Calculated properties

| Formula | Space group | Theory | Result |
|---|---|---|---|
| 21R-silicon carbide | R3m, rhombohedral | r2SCAN | Fröhlich α (electrons) 0.455; e⁻ polaron binding energy 55 meV; polaron effective mass m*p (electron) 0.52 mₑ; mean polar LO phonon energy 121 meV |
| Na2Sb4O7 | C2/c | r2SCAN | Fröhlich α (electrons) 4.01; e⁻ polaron binding energy 177 meV; polaron effective mass m*p (electron) 2.7 mₑ; Fröhlich polaron coupling constant for holes 4.86; polaron binding energy Ep (holes) 217 meV; polaron-renormalised hole mass 5.8 mₑ |
| lanthanum yttrium telluride (LaYTe3) | Cmcm, orthorhombic | r2SCAN+rVV10 and r2SCAN | Fröhlich α (electrons) 1.10; e⁻ polaron binding energy 22 meV; polaron effective mass m*p (electron) 0.71 mₑ; Fröhlich polaron coupling constant for holes 0.952; polaron binding energy Ep (holes) 20 meV; polaron-renormalised hole mass 0.51 mₑ |
| thulium copper sulfide (TmCuS2) | Pnma, orthorhombic | r2SCAN | Fröhlich α (electrons) 1.37; e⁻ polaron binding energy 46 meV; polaron effective mass m*p (electron) 0.96 mₑ; Fröhlich polaron coupling constant for holes 1.39; polaron binding energy Ep (holes) 47 meV; polaron-renormalised hole mass 1.1 mₑ |